Q: What does r²SCAN give for FeRh5Ir2 (space group I4/mmm)?
A: The resistivity times mean free path along worst axis is 10.4 ×10⁻¹⁶ Ω m².

Q: What does r²SCAN give for Cr4InAlC2 (space group P-6m2)?
A: The resistivity times mean free path along worst axis is 112 ×10⁻¹⁶ Ω m² and the spin polarisation of current is 21 %.

Q: What does r²SCAN give for Pt4AgB (space group C2/c)?
A: The resistivity times mean free path along worst axis is 18.2 ×10⁻¹⁶ Ω m².

Task: estimate the r²SCAN result for PdAu2Ga6 (space group Immm).
Answer: resistivity times mean free path along worst axis 10.8 ×10⁻¹⁶ Ω m²

Task: estimate the r²SCAN result for BaMg2Zn9 (space group R-3m).
Answer: resistivity times mean free path along worst axis 26.1 ×10⁻¹⁶ Ω m²

Task: estimate the r²SCAN result for SrNiPtGe2 (space group I-4m2).
Answer: resistivity times mean free path along worst axis 14.3 ×10⁻¹⁶ Ω m²

Q: What does r²SCAN give for Ca4RhAu (space group C2/c)?
A: The resistivity times mean free path along worst axis is 32.9 ×10⁻¹⁶ Ω m².

Q: What does r²SCAN give for Ni5RhZn6 (space group Cmmm)?
A: The resistivity times mean free path along worst axis is 13.5 ×10⁻¹⁶ Ω m².

Q: What does r²SCAN give for Cu3Au2Zn3 (space group Pmmm)?
A: The resistivity times mean free path along worst axis is 8.39 ×10⁻¹⁶ Ω m².

Q: What does r²SCAN give for CuAuGa2 (space group Imm2)?
A: The resistivity times mean free path along worst axis is 16.0 ×10⁻¹⁶ Ω m².

Task: estimate the r²SCAN result for Sc2NiGe (space group P21/m).
Answer: resistivity times mean free path along worst axis 205 ×10⁻¹⁶ Ω m²

Q: What does r²SCAN give for La3In2Ge (space group P-3m1)?
A: The resistivity times mean free path along worst axis is 28.9 ×10⁻¹⁶ Ω m².

Q: What does r²SCAN give for SrRuO3 (space group P63/mmc)?
A: The resistivity times mean free path along worst axis is 62.6 ×10⁻¹⁶ Ω m².

Q: What does r²SCAN give for Ni9PdSb2 (space group P4/mmm)?
A: The resistivity times mean free path along worst axis is 23.7 ×10⁻¹⁶ Ω m² and the spin polarisation of current is 3 %.

Q: What does r²SCAN give for Ba2Ir2Al3 (space group C2/m)?
A: The resistivity times mean free path along worst axis is 33.6 ×10⁻¹⁶ Ω m².

Task: estimate the r²SCAN result for YSc2As3 (space group Immm).
Answer: resistivity times mean free path along worst axis 66.7 ×10⁻¹⁶ Ω m²